aqueous conversion of [MoO2(C7H5O3)(OH)(H2O)] (distorted octahedral, singlet, ligand bound by 1 carboxyl O and 1 phenolic O, protonated at carboxyl O) to [MoO2(C7H5O3)(OH)] (trigonal bipyramidal, singlet, ligand bound by 1 carboxyl O and 1 phenolic O, protonated at carboxyl O), balanced by liquid water; ligand, in any protonation state: salicylate; PBE0-D3(BJ)/SMD//B3LYP-D4 with no outer waters (remark: not checked against measurements); standard Gibbs energy change (ΔG°, 25 °C) -0.1 kJ/mol
zinc-blende BAs, Zr_B, in the growth that favours it most, with chemical potentials relative to the elements of -2.88 eV for Zr and -0.24 eV for B; r²SCAN with HSE06 band edges (remark: the defect may not keep this charge in a larger cell; not checked against measurements); defect formation energy at the valence band maximum (q = +2) 5.99 eV
initially bare amorphous Al2O3, after replacing 9.9 O per nm² by 2 F each, removal of one surface atom as AlF3(g), 1.11 nm² cell; r²SCAN+rVV10 (remark: not checked against measurements; a rebuilt layer, which a real surface needn't reach; an upper bound; one patch of a glass that a learned potential made; the slab may be too thin); E_rem, lowest value among the sites found, any ligands sourced from the surface 3.40 eV
Si(100) (2×1) reconstructed surface with every dimer atom capped by one H, reaction Si-H* + MoO2Br2 → Si-Br* + MoHO2Br, 1.18 nm² cell, gas at 10 Pa; transition-state theory on r²SCAN+rVV10 (remark: this method missed its lab check on sticking probabilities; with estimated vibrations); log10 of the net turnover frequency in s⁻¹ at 150 °C, neglecting competing reactions -8.6; log10 of the net turnover frequency in s⁻¹ at 250 °C, neglecting competing reactions -7.1; log10 of the net turnover frequency in s⁻¹ at 350 °C, neglecting competing reactions -6.1; log10 of the net turnover frequency in s⁻¹ at 450 °C, neglecting competing reactions -5.4
NH2⁺ + P(NH2) + 2e⁻ fragmentation channel of gas-phase P(NH2)2 under electron impact; B2GP-PLYP-D3(BJ)//ωB97X-D3(BJ) (remark: not checked against measurements; a ground state's spin is unsure); thermochemical threshold at 0 K 14.33 eV
bare W(110), reaction Mo(cht)(CO)3 → C10H7MoO3* + H* (by C-H scission; Mo(cht)(CO)3 = tricarbonyl(cycloheptatriene)molybdenum) at a full inhibitor layer of aniline (bound by aniline → C6H6N* + ½ H2; 2.0 per nm²), 1.48 nm² cell, gas at 10 Pa; transition-state theory on rev-vdW-DF2//r²SCAN+rVV10 (remark: not checked against measurements; assumes that the H is carried off; with estimated vibrations); log10 of the net turnover frequency in s⁻¹ at 150 °C, neglecting competing reactions 4.2; log10 of the net turnover frequency in s⁻¹ at 250 °C, neglecting competing reactions 4.1; log10 of the net turnover frequency in s⁻¹ at 350 °C, neglecting competing reactions 3.3
gas-phase dissociative ionization e⁻ + acnac → CH3CCHC(O)CH3 + NMe⁺ (rearranged) + 2 e⁻, parent molecule: the neutral radical of the 4-methylamino-3-penten-2-onato ligand; B2GP-PLYP-D3(BJ)//ωB97X-D3(BJ) (remark: not checked against measurements); thermochemical threshold at 0 K 11.53 eV
shorted thin-film capacitor of wurtzite-structured Al0.67Sc0.33N(0001) with Ti-terminated TiN(111) as top and bottom electrodes, 8 cation planes thick, ordered alloy with zigzag chains of the rarer cation, rock-salt TiN strained to fit the film, abrupt single-domain model, with 2/3 N added for each outermost cation at its top interface, polarized toward the top interface; RPBE on r²SCAN+rVV10 geometries (remark: not checked against measurements; the electrode is strained by up to 5.6%; includes any change in the interface's reconstruction); energy of the N-enriched interface relative to the stoichiometric one (N2 reservoir at 0 K, no corrections) -1.98 eV per N added